zircon (ZrSiO4), F_O–V_Zr center, charge 0, spin 1/2, about C1 symmetry, nucleus: O with 1 Si at 1.61 Å and 2 Zr at 2.15 to 2.28 Å, 2.72 Å from the atom with the most spin by DD-PBE0 on HSE06 geometries (remark: this charge is never the stable one) => isotropic ¹⁷O HFCC -1.78 MHz, A_dip(¹⁷O) (A∥ = A_iso + 2A_dip) -4.70 MHz, Voronoi atomic spin population ρ 0.024 electrons
monoclinic ZrO2 (P21/c), Sc on Zr's site, charge +1, spin 1, about C1 symmetry, nucleus: O with 1 Sc at 2.19 Å and 2 Zr at 2.19 to 2.30 Å, 2.73 Å from the atom with the most spin by DD-PBE0 on HSE06 geometries (remark: a lower, rearranged state exists) => isotropic ¹⁷O HFCC -23.7 MHz, A_dip(¹⁷O) (A∥ = A_iso + 2A_dip) -56.5 MHz, quadrupolar coupling constant χ of oxygen-17 -13.2 MHz, Voronoi atomic spin population ρ 0.804 electrons